1. nickel disilicide [#225], Ir substitutional on Si (Ir_Si): r2SCAN meta-GGA partial charge on iridium from Bader analysis -1.07 e, local magnetic moment on Ir 0 Bohr magnetons, relaxation volume -2.8 Å^3, shortest Ir-Si interatomic distance 2.52 angstrom, shortest Ir-Ni interatomic distance 2.59 angstrom
2. TiSi2 [Fddd], Ir on Ti's site: r2SCAN meta-GGA partial charge on iridium from Bader analysis -1.30 e, local magnetic moment on Ir 0 Bohr magnetons, shortest Ir-Si interatomic distance 2.54 angstrom, shortest Ir-Ti interatomic distance 3.20 angstrom
3. bare (111)-oriented iridium surface, surface Ir atom (bonded to 9 Ir, and to Ti of the adsorbate; 0.1 Å above the adsorbate-free surface's top heavy atom; one of 2 alike) beside the adsorbed product of the step Ti(NMe2)3* → Ti(NMe2)2* + NMe2* (earlier: Ti(NMe2)4 dissociates at its bond to NMe2), surface coverage 0.98 nm⁻²: r²SCAN on r²SCAN+rVV10 geometries (remark: the product may have lower forms) initial-state Bader charge of Ir (no core hole) -0.37 e, Bader charge on core-ionised Ir, counting the hole's positive charge -0.49 e, spread of the Ir 4f7/2 initial-state shifts across like atoms (highest minus lowest) 0.08 eV
4. added iridium atom in sp²-hybridized amorphous BN, charge q = 0, average of all cells: r2SCAN meta-GGA (remark: the glass is a bond-switching model; the guest binds to a flaw of the glass in some cells) Bader charge of Ir in the initial state of the migration 0.04 e, total magnetisation at the starting point of the migration path 1 Bohr magnetons, nearest-neighbour distance of Ir in the initial state of migration 1.99 angstrom, strain energy of the glass in the initial state of migration 0.70 eV
5. interstitial Ir in amorphous SiOCN containing 11% H, total cell charge +1, mean over cells of the lowest-energy site: r2SCAN meta-GGA (remark: the glass is a bond-switching model) Bader partial charge of iridium -0.23 e, M_tot 0.0 Bohr magnetons
6. hafnium nitride [#225], one extra Ir atom, in a N site, the original N pushed off it: r2SCAN meta-GGA partial charge on iridium from Bader analysis -1.64 e, local magnetic moment on Ir 0 Bohr magnetons, relaxation volume 28.5 Å^3, shortest Ir-N interatomic distance 1.97 angstrom, shortest Ir-Hf interatomic distance 2.40 angstrom
7. niobium disilicide [#180], Ir substitutional on Si (Ir_Si): r2SCAN meta-GGA partial charge on iridium from Bader analysis -1.34 e, local magnetic moment on Ir 0 Bohr magnetons, relaxation volume 4.6 Å^3, shortest Ir-Si interatomic distance 2.51 angstrom, shortest Ir-Nb interatomic distance 2.69 angstrom
8. TiAlN2 [#141], diffusion of interstitial Ir, atomically ordered alloy: r2SCAN meta-GGA net Bader charge of the Ir atom in the transition state -0.47 e, local magnetic moment on Ir in the transition state 0 Bohr magnetons, relaxation volume at the saddle point 29.4 Å^3, d_min(Ir-N) at the TS 1.88 angstrom, d_min(Ir-Al) at the TS 2.12 angstrom, d_min(Ir-Ti) at the TS 2.13 angstrom
9. titanium silicon carbide [#194], diffusion of interstitial Ir: r2SCAN meta-GGA QTAIM charge of Ir in the ground-state configuration -2.20 e, Ir magnetic moment in the lowest-energy configuration 0 Bohr magnetons, ground-state relaxation volume 13.4 Å^3, nearest iridium-silicon separation in the lowest-energy state 2.30 angstrom, nearest iridium-titanium separation in the lowest-energy state 2.54 angstrom